Calculated properties

* an In vacancy near the interface of Al2O3 on cation-terminated In0.5Ga0.5As(001), 9.3 Å into the In0.5Ga0.5As from interface 2, the lower cation-terminated (001) face of In0.5Ga0.5As against Al2O3, at a site bonded to 4 As: TASK (remark: one site in one model; the defect moves or rebonds away from this site; the same calculation in HSE06 missed its lab check) defect transition level (+1/-2) above EV of In0.5Ga0.5As 0.22 eV